NaHg2GaSe4 (I-4), (103) surface; r²SCAN; E_surf: 0.25 J/m2
Ag₂CdSnSeS₃(112̄) surface (Cm); r2SCAN+rVV10; E_surf: 0.55 J/m2
Ti₂CuZnSi₂(001) surface (Pmn2₁); r²SCAN; E_surf: 1.93 J/m2
InAl₄P₅(100) surface (Cmc2₁); r²SCAN; E_surf: 0.84 J/m2
Y₉C₃O₂NF₆(001) surface (Cm); r²SCAN; E_surf: 0.39 J/m2
Ge₂MoO₆(100) surface (C2/m); r2SCAN+rVV10; E_surf: 1.43 J/m2
Pt2Te3S (P63mc), (0001) surface; r2SCAN+rVV10; E_surf: 0.22 J/m2
LaPt₃Se₄(310) surface (Pm3̄n); DFT-LDA; E_surf: 0.82 J/m2
Zr₃Ta₂N₄(101̄5) surface (P6₃/mmc); r²SCAN; E_surf: 2.18 J/m2
CuAu₂O₄(101) surface (I4₁/a); r2SCAN+U+rVV10 (remark: may be polar); E_surf: 1.55 J/m2
CaTi₄O₆(130) surface (Cmcm); r²SCAN; E_surf: 1.07 J/m2
Zr₃O₃N₂(121) surface (P1̄); r²SCAN; E_surf: 1.12 J/m2